DFT results

HSE06+D3(BJ) gives a neutral Hf monovacancy (V(Hf)) (site 3 of 3) in triclinic Hf3Sn2Se5Te5 (space group P1) (relative to the pure elements, supercell of 30 atoms) (remark: doubtful: it includes the strain energy of another functional's geometry) an E_f of 5.39 eV.

LDA predicts that the (110) facet of cubic Nb2CrMn (space group Fm-3m) (d_slab = 8.6 Å) has a work function φ of 4.81 eV.

PET-OMat-S (machine-learned potential) predicts that a Sn-on-As substitution (Sn(As)) in rhombohedral Pb2AsI (space group R3m) (1 out of 7) has an energy of substitution of 0.75 eV.

PET-OMat-S (machine-learned potential) gives a Sn-on-Al substitution (Sn(Al)) (site 1 of 3) in trigonal Pd13Al9 (space group P-3m1) (1 out of 18) an energy of substitution of 0.83 eV.

LDA predicts that the (010) facet of monoclinic Ca2MnBiO6 (space group C2/m) (d_slab = 8.3 Å) (remark: not the ground state; doubtful: it includes the strain energy of another functional's geometry) has a surface energy of 1.17 J m-2.

r²SCAN gives a neutral Ta-on-Li antisite (Ta(Li)) in cubic LiTaIrAl (space group F-43m) (relative to the pure elements, supercell of 32 atoms) an E_f of 2.29 eV.

r²SCAN gives Ag substituting for Cu in Cu2SiTe4 (space group P-42m) (1 in 8) a cell length c of 5.498 Å, an average distance from the dopant site to its 4 nearest neighbors of 2.740 Å and a relative change in volume per atom of 1.597 %.

r²SCAN+rVV10 predicts that a sheet of Zr2Sn2S7Se (space group Pm) (2 layers) has a m_e* of 0.38 m0.

HSE06+D3(BJ) predicts that a neutral native Hf interstitial (Hf(i)) in monoclinic HfZrS3Te (space group P2/m) (simulation box of 24 atoms) has a computed occupied-unoccupied gap of 0.000 eV.

OFR2 gives orthorhombic Sr3Pd2Al9 (space group Immm) (remark: doubtful: it includes the strain energy of another functional's geometry) a ΔH_f of -0.44 eV per atom.

GGA-PBEsol predicts that a neutral Cu vacancy in MgSc4Ir2Cu (space group R-3m) (32-atom cell, from the pure elements) has an E_f of 0.54 eV.

LDA gives the (100) surface of CaZn2AlSi (space group Imm2) (12.0 Å film) (remark: doubtful: it includes the strain energy of another functional's geometry) a surface energy of 1.20 J m-2.

GGA-PBEsol gives orthorhombic Fe3CoNi2Ge3 (space group Amm2) a near-Fermi-level density of states (DOS, window half-width ≈ 0.4 eV) of 0.888 states/eV per atom, a spin polarization near E_F of -68.19 % and a largest local spin magnetic moment μ_spin of 2.316 μ_B.

HSE06 gives the (110) surface of MgFeRhPt (space group F-43m) (6.4 Å film) a computed band gap of 0.00 eV.

HISS predicts that orthorhombic Mn2Fe2CoPd2Ni (space group Fmmm) has a largest local spin magnetic moment μ_spin of 4.188 μ_B.

HISS predicts that monoclinic FeC6N6H8O2 (space group C2/m) (remark: doubtful) has a computed largest eigenvalue gap in the neighborhood of the Fermi level of 4.551 eV.